| Crystal | Space group | experiment | Theory | Remark | Result |
|---|---|---|---|---|---|
| Be2SiON2 | Pmc2_1 | - | DFT-r2SCAN | - | formation energy per atom -1.90 eV per atom |
| intermetallic Th2Zn17 | R-3m | - | DFT-r2SCAN | - | magnetic moment per atom 0.00 μB/atom |
| barium iron oxide BaFe2O4 | Ama2 | BaFe2O4 (Cmc21): ordered moment = 4.58 μB (for Fe) | PBE+U | - | site magnetic moment (max.) 3.55 Bohr magnetons; μ_0M_s 0.00 T; energy gain of the FM state over the most stable alternative spin configuration -377 meV per magnetic atom |
| KDy(SO4)2 | P-3m1 | - | DFT-r2SCAN | - | atomic volume 16.1 Å3/atom |
| sodium manganese oxide NaMn2O4 | C2/m | - | DFT-PBE | - | magnetic moment per atom 0.71 μB/atom |
| strontium niobium molybdenum oxide Sr2NbMoO6 | I4/m | - | r2SCAN+rVV10 | - | atomic volume 12.9 Å3/atom |
| cesium manganese palladium chloride Cs2MnPdCl6 | I4/mmm | - | r2SCAN+U+rVV10 | - | formation energy per atom -1.63 eV per atom |
| CaHBr | P4/nmm | - | G0W0 with the Bethe-Salpeter equation (from r2SCAN) | estimated for the indirect exciton, with the direct one at 6.25 eV | calculated optical energy gap from BSE on top of G0W0 6.12 eV |
| sodium tin fluoride NaSnF3 | R3c | - | HSE06+D3 | - | atomic volume 16.5 Å3/atom |
| CuGaGe2N4 | I-4 | - | r2SCANh | - | atomic volume 11.0 Å3/atom |
| KAg3S2 | P-3m1 | - | DFT-HSE06 | - | calculated electronic band gap 2.59 eV |
| AuInS2 | I-42d | - | DFT-r2SCAN | - | mass per unit volume 6.46 g/cm^3; energy above the convex hull of competing phases 145 meV atom⁻¹; atomisation energy per atom 3.32 eV per atom; Fermi-level density of states 0.01 per eV per atom |
| intermetallic HfPdGa | P-62c | - | DFT-r2SCAN | - | occupied Pd d-band center -4.20 eV |
| palladium ruthenium fluoride PdRuF6 | R-3 | - | DFT-r2SCAN | - | magnetic moment per atom 0.00 μB/atom |
| BeCs2SiO4 | C2 | - | Slack's formula on r2SCAN+rVV10's elastic constants | - | κ_L (Slack, 300 K) 0.9 W/m-K |
| monoclinic KClO3 | - | density = 2.34 g/cm³ (monoclinic) | DFT-r2SCAN | - | mass per unit volume 2.39 g/cm^3; atomisation energy per atom 2.94 eV per atom |
| mercury cobalt iodide Hg4CoI10 | I-4 | - | r2SCAN+U | the magnetic order is undecided | site magnetic moment (max.) 2.60 Bohr magnetons; μ_0M_s 0.04 T; energy gain of the FM state over the most stable alternative spin configuration 0.0 meV per magnetic atom |
| manganese scandium chromium oxide MnSc2CrO7 | C2/m | - | r2SCAN+U | - | site magnetic moment (max.) 2.67 Bohr magnetons; μ_0M_s 0.52 T; energy gain of the FM state over the most stable alternative spin configuration 10 meV per magnetic atom |
| AuBa2O2I | R-3m | - | DFT-HSE06 | - | magnetic moment per atom 0.00 μB/atom |
| barium titanium phosphide Ba4TiP4 | P-43n | - | DFT-r2SCAN | - | low-frequency dielectric constant 18.6 |
| Na2FeScO4 | R-3m | - | r2SCAN+U | - | formation energy per atom -2.48 eV per atom |
| cesium silver hafnium fluoride CsAgHfF6 | P3m1 | - | DFT-r2SCAN | - | mass per unit volume 5.51 g/cm^3; atomisation energy per atom 4.87 eV per atom |
| intermetallic PrMg5Pt2 | Immm | - | DFT-PBEsol | - | formation energy per atom -0.57 eV per atom |
| YGdI5Br | P1 | - | r2SCAN+rVV10 | - | calculated electronic band gap 2.55 eV |